* InGaZnO4 (amorphous, low density, 5.24 g/cm³), O atom (bonded to 2 In and 1 Ga; 3.09 Å from the defect) at an O vacancy (charge 0; the missing O was bonded to 2 In and 1 Ga; nearest metals In at 2.4 Å, In at 2.5 Å, Ga at 3.1 Å, Ga at 3.4 Å and In at 3.5 Å): HSE06 on r2SCAN geometries (remark: such values missed their lab check; a learned potential made the glass) quadrupole coupling C_Q of ¹⁷O 5.39 MHz